{"compound": "non-polar orthorhombic HfO2 (space group Pbcn) co-doped with 6.25 cat.% Y and 3.12 cat.% Mo", "system": "stress-free, one quasi-random Hf29Y2MoO64 cell", "method": "PBEsol", "remark": "not checked against measurements", "shortest edge length of the pseudo-cubic unit cell [angstrom]": 4.924, "intermediate-length cell edge in the pseudocubic setting [angstrom]": 5.208, "longest pseudocubic lattice parameter [angstrom]": 5.724}
{"compound": "monoclinic (P21/c) HfO2 with Mg on 3.12% of the cation sites and Ta on 6.25% of the cation sites", "system": "stress-free, one quasi-random Hf29Ta2MgO64 cell", "method": "PBEsol", "remark": "not checked against measurements", "shortest edge length of the pseudo-cubic unit cell [angstrom]": 5.085, "intermediate-length cell edge in the pseudocubic setting [angstrom]": 5.163, "longest pseudocubic lattice parameter [angstrom]": 5.264}
{"compound": "tetragonal (P42/nmc) HfO2 co-doped with 6.25 at.% La and 6.25 at.% V (cation basis)", "system": "stress-free, one quasi-random Hf28La2V2O64 cell", "method": "HSE06", "remark": "not checked against measurements; the tetragonal cell is distorted, and is tetragonal only on average", "shortest edge length of the pseudo-cubic unit cell [angstrom]": 5.095, "intermediate-length cell edge in the pseudocubic setting [angstrom]": 5.118, "longest pseudocubic lattice parameter [angstrom]": 5.235}
{"compound": "Pca2₁ HfO2 with 6.25% Gd on cation sites, compensated by vacancies on 1.56% of O sites", "system": "clamped to the polar phase's (001) plane at -3% biaxial strain, in its own lowest orientation, one quasi-random Hf30Gd2O63 cell", "method": "LDA", "remark": "not checked against measurements", "shortest edge length of the pseudo-cubic unit cell [angstrom]": 4.846, "intermediate-length cell edge in the pseudocubic setting [angstrom]": 5.043, "longest pseudocubic lattice parameter [angstrom]": 5.261}
{"compound": "monoclinic P21/c Hf0.5Zr0.5O2 with 12.5% cation-site Pr doping and 3.12% of O sites vacant for charge compensation", "system": "stress-free, one quasi-random Hf14Zr14Pr4O62 cell", "method": "r2SCAN", "remark": "not checked against measurements", "shortest edge length of the pseudo-cubic unit cell [angstrom]": 5.202, "intermediate-length cell edge in the pseudocubic setting [angstrom]": 5.254, "longest pseudocubic lattice parameter [angstrom]": 5.356}
{"compound": "Hf0.5Zr0.5O2 in space group Pca2₁ (No. 29)", "system": "clamped to the polar phase's (011) plane at +1% biaxial strain, in its own lowest orientation, one quasi-random Hf16Zr16O64 cell", "method": "r2SCAN+rVV10", "remark": "not checked against measurements", "shortest edge length of the pseudo-cubic unit cell [angstrom]": 5.042, "intermediate-length cell edge in the pseudocubic setting [angstrom]": 5.072, "longest pseudocubic lattice parameter [angstrom]": 5.303}
{"compound": "C:Hf0.5Zr0.5O2 (antipolar Pbca, C on 3.12% of anion sites, compensating V_O on 3.12% of O sites)", "system": "stress-free, one quasi-random Hf16Zr16C2O60 cell", "method": "r2SCAN", "remark": "not checked against measurements", "shortest edge length of the pseudo-cubic unit cell [angstrom]": 5.057, "intermediate-length cell edge in the pseudocubic setting [angstrom]": 5.104, "longest pseudocubic lattice parameter [angstrom]": 5.229}
{"compound": "antipolar Pbca phase of Hf0.25Zr0.75O2 with Mg substituted on 6.25% of the cation sites and 3.12% of the O sites vacant for charge compensation", "system": "stress-free, one quasi-random Zr23Hf7Mg2O62 cell", "method": "r2SCAN+rVV10", "remark": "not checked against measurements", "shortest edge length of the pseudo-cubic unit cell [angstrom]": 5.027, "intermediate-length cell edge in the pseudocubic setting [angstrom]": 5.100, "longest pseudocubic lattice parameter [angstrom]": 5.210}
{"compound": "Mg-doped, O-deficient tetragonal HfO2 (P42/nmc) with Mg on 6.25% of cation sites and compensating vacancies on 3.12% of O sites", "system": "clamped to the polar phase's (111) plane at -2% biaxial strain, in its own lowest orientation, one quasi-random Hf30Mg2O62 cell", "method": "PBEsol", "remark": "not checked against measurements; the tetragonal cell is distorted, and is tetragonal only on average", "shortest edge length of the pseudo-cubic unit cell [angstrom]": 5.069, "intermediate-length cell edge in the pseudocubic setting [angstrom]": 5.084, "longest pseudocubic lattice parameter [angstrom]": 5.231}
{"compound": "polar orthorhombic (Pca21) HfO2 with Y on 6.25% of the cation sites and compensating vacancies on 1.56% of the O sites", "system": "clamped to the polar phase's (111) plane at +2% biaxial strain, in its own lowest orientation, one quasi-random Hf30Y2O63 cell", "method": "LDA", "remark": "not checked against measurements", "shortest edge length of the pseudo-cubic unit cell [angstrom]": 5.035, "intermediate-length cell edge in the pseudocubic setting [angstrom]": 5.060, "longest pseudocubic lattice parameter [angstrom]": 5.232}
{"compound": "antipolar Pbca phase of ZrO2 with Ca substituted on 6.25% of the cation sites and 3.12% of the O sites vacant for charge compensation", "system": "clamped to the polar phase's (001) plane at +2% biaxial strain, in its own lowest orientation, one quasi-random Zr30Ca2O62 cell", "method": "r2SCAN+rVV10", "remark": "not checked against measurements", "shortest edge length of the pseudo-cubic unit cell [angstrom]": 4.984, "intermediate-length cell edge in the pseudocubic setting [angstrom]": 5.193, "longest pseudocubic lattice parameter [angstrom]": 5.325}
{"compound": "tetragonal (P42/nmc) Hf0.75Zr0.25O2 with Ba on 6.25% of the cation sites and compensating vacancies on 3.12% of the O sites", "system": "stress-free, one quasi-random Hf23Zr7Ba2O62 cell", "method": "PBEsol", "remark": "not checked against measurements; the tetragonal cell is distorted, and is tetragonal only on average", "shortest edge length of the pseudo-cubic unit cell [angstrom]": 5.102, "intermediate-length cell edge in the pseudocubic setting [angstrom]": 5.121, "longest pseudocubic lattice parameter [angstrom]": 5.190}
{"compound": "antipolar Pbca phase of HfO2 with Gd substituted on 12.5% of the cation sites and 3.12% of the O sites vacant for charge compensation", "system": "clamped to the polar phase's (001) plane at 0% biaxial strain, in its own lowest orientation, one quasi-random Hf28Gd4O62 cell", "method": "LDA", "remark": "not checked against measurements", "shortest edge length of the pseudo-cubic unit cell [angstrom]": 5.024, "intermediate-length cell edge in the pseudocubic setting [angstrom]": 5.066, "longest pseudocubic lattice parameter [angstrom]": 5.198}
{"compound": "antipolar Pbca phase of Hf0.5Zr0.5O2 with Sr substituted on 6.25% of the cation sites and 3.12% of the O sites vacant for charge compensation", "system": "clamped to the polar phase's (001) plane at +2% biaxial strain, in its own lowest orientation, one quasi-random Hf15Zr15Sr2O62 cell", "method": "r2SCAN", "remark": "not checked against measurements", "shortest edge length of the pseudo-cubic unit cell [angstrom]": 4.970, "intermediate-length cell edge in the pseudocubic setting [angstrom]": 5.159, "longest pseudocubic lattice parameter [angstrom]": 5.396}
{"compound": "t-phase Hf0.5Zr0.5O2 (P42/nmc) anion-doped with S on 1.56% of the anion sublattice", "system": "stress-free, one quasi-random Hf16Zr16O63S cell", "method": "HSE06", "remark": "not checked against measurements; the tetragonal cell is distorted, and is tetragonal only on average", "shortest edge length of the pseudo-cubic unit cell [angstrom]": 5.108, "intermediate-length cell edge in the pseudocubic setting [angstrom]": 5.125, "longest pseudocubic lattice parameter [angstrom]": 5.281}
{"compound": "Pca2₁ HfO2 with Al on 6.25% and Ta on 6.25% of the cation sites", "system": "clamped to the polar phase's (001) plane at 0% biaxial strain, in its own lowest orientation, one quasi-random Hf28Al2Ta2O64 cell", "method": "PBEsol", "remark": "not checked against measurements", "shortest edge length of the pseudo-cubic unit cell [angstrom]": 4.981, "intermediate-length cell edge in the pseudocubic setting [angstrom]": 5.020, "longest pseudocubic lattice parameter [angstrom]": 5.230}
{"compound": "antipolar orthorhombic (Pbca) Hf0.5Zr0.5O2 with Er on 6.25% of the cation sites and compensating vacancies on 1.56% of the O sites", "system": "clamped to the polar phase's (111) plane at 0% biaxial strain, in its own lowest orientation, one quasi-random Hf15Zr15Er2O63 cell", "method": "r2SCAN", "remark": "not checked against measurements", "shortest edge length of the pseudo-cubic unit cell [angstrom]": 5.046, "intermediate-length cell edge in the pseudocubic setting [angstrom]": 5.110, "longest pseudocubic lattice parameter [angstrom]": 5.262}
{"compound": "tetragonal (P42/nmc) HfO2 co-doped with 3.12 at.% Y and 3.12 at.% P (cation basis)", "system": "stress-free, one quasi-random Hf30YPO64 cell", "method": "HSE06", "remark": "not checked against measurements; the tetragonal cell is distorted, and is tetragonal only on average", "shortest edge length of the pseudo-cubic unit cell [angstrom]": 5.073, "intermediate-length cell edge in the pseudocubic setting [angstrom]": 5.080, "longest pseudocubic lattice parameter [angstrom]": 5.194}
{"compound": "antipolar orthorhombic (Pbca) Hf0.5Zr0.5O2 with Y on 3.12% of the cation sites and P on 3.12% of the cation sites", "system": "stress-free, one quasi-random Hf15Zr15YPO64 cell", "method": "PBEsol", "remark": "not checked against measurements", "shortest edge length of the pseudo-cubic unit cell [angstrom]": 5.014, "intermediate-length cell edge in the pseudocubic setting [angstrom]": 5.085, "longest pseudocubic lattice parameter [angstrom]": 5.253}
{"compound": "Ti-doped orthorhombic Pbcn Hf0.75Zr0.25O2 with 6.25% of cation sites doped", "system": "stress-free, one quasi-random Hf23Zr7Ti2O64 cell", "method": "PBEsol", "remark": "not checked against measurements", "shortest edge length of the pseudo-cubic unit cell [angstrom]": 4.903, "intermediate-length cell edge in the pseudocubic setting [angstrom]": 5.176, "longest pseudocubic lattice parameter [angstrom]": 5.688}
{"compound": "P42/nmc HfO2 containing 3.12 cation% Mg, compensating O vacancies on 1.56% and further uncompensated O vacancies on 3.12% of the O sites", "system": "stress-free, one quasi-random Hf31MgO61 cell", "method": "PBEsol", "remark": "not checked against measurements; the tetragonal cell is distorted, and is tetragonal only on average; the atoms moved further after the cell was relaxed, which leaves some stress", "shortest edge length of the pseudo-cubic unit cell [angstrom]": 5.047, "intermediate-length cell edge in the pseudocubic setting [angstrom]": 5.053, "longest pseudocubic lattice parameter [angstrom]": 5.140}
{"compound": "monoclinic HfO2, space group P21/c, with La on 3.12% and V on 3.12% of cation sites", "system": "stress-free, one quasi-random Hf30LaVO64 cell", "method": "PBEsol", "remark": "not checked against measurements", "shortest edge length of the pseudo-cubic unit cell [angstrom]": 5.106, "intermediate-length cell edge in the pseudocubic setting [angstrom]": 5.187, "longest pseudocubic lattice parameter [angstrom]": 5.272}
{"compound": "antipolar Pbca phase of HfO2 with La substituted on 6.25% of the cation sites and 1.56% of the O sites vacant for charge compensation", "system": "clamped to the polar phase's (111) plane at -2% biaxial strain, in its own lowest orientation, one quasi-random Hf30La2O63 cell", "method": "PBEsol", "remark": "not checked against measurements", "shortest edge length of the pseudo-cubic unit cell [angstrom]": 4.982, "intermediate-length cell edge in the pseudocubic setting [angstrom]": 5.049, "longest pseudocubic lattice parameter [angstrom]": 5.212}
{"compound": "Pca2₁ Hf0.5Zr0.5O2 with Al on 6.25% and Ta on 6.25% of the cation sites", "system": "clamped to the polar phase's (001) plane at -2% biaxial strain, in its own lowest orientation, one quasi-random Hf14Zr14Al2Ta2O64 cell", "method": "r2SCAN+rVV10", "remark": "not checked against measurements", "shortest edge length of the pseudo-cubic unit cell [angstrom]": 4.898, "intermediate-length cell edge in the pseudocubic setting [angstrom]": 5.147, "longest pseudocubic lattice parameter [angstrom]": 5.264}